- rhombohedral YLaSe₂F₂ (R-3m), (01-18) surface plane: r2SCAN+rVV10 surface formation energy 0.8 J m⁻²
- Ca2ZrO4 (Pbca), (100) surface: r2SCAN surface formation energy 1.1 J m⁻²
- rhombohedral Ru₄WSc₃ (R-3m), (01-18) surface plane: r2SCAN surface formation energy 2.4 J m⁻²
- trigonal Zr₂₄Na₁₁N₃₆ (P-31m), (10-11) surface plane: r2SCAN surface formation energy 1.8 J m⁻²
- tetragonal Zn₃Sr₃CsSi₂₀ (P4₂/mmc), (112) surface plane: r2SCAN surface formation energy 0.9 J m⁻²
- Na2DyReO6 (P21/c), (100) surface: r2SCAN surface formation energy 1.1 J m⁻²
- cubic Ru₂MnTa (Fm-3m), (331) surface plane: r2SCAN surface formation energy 2.8 J m⁻²
- InZr₂N MAX phase, (10-10) surface plane: r2SCAN surface formation energy 1.5 J m⁻²
- cubic Al₂Ni₆Nb₃ (Im-3m), (211) surface plane, treated as non-magnetic: r2SCAN surface formation energy 2.5 J m⁻²
- rhombohedral Al₃ErGe₃ (R-3), (11-23) surface plane: r2SCAN surface formation energy 0.7 J m⁻²
- rhombohedral ReN₂H (R3m), (10-17) surface plane: r2SCAN+rVV10 (remark: may be polar) surface formation energy 2.0 J m⁻²
- V3WRe5Al (I4/mmm), (001) surface: r2SCAN surface formation energy 3.5 J m⁻²
- Mo2P (P21/m), (100) surface: r2SCAN surface formation energy 2.2 J m⁻²
- orthorhombic LaBaSiO₃N (P2₁2₁2₁), (010) surface plane: r2SCAN (remark: perhaps lowered by a distortion) surface formation energy 1.1 J m⁻²
- cubic Be₄OsGe (F-43m), (331) surface plane: r2SCAN surface formation energy 1.9 J m⁻²
- orthorhombic GaNi₃Si₅ (Imm2), (051) surface plane, treated as non-magnetic: r2SCAN surface formation energy 1.4 J m⁻²